Computed values

Q: What does r²SCAN give for ordered Ga0.8Al0.2P in R3m?
A: The conduction-band effective mass is 0.34 m₀.

Q: What does GGA-PBE give for ordered Mg0.75Zn0.25O in P4/mmm?
A: The a-axis length is 3.022 Å and the unit-cell edge length c is 8.537 Å.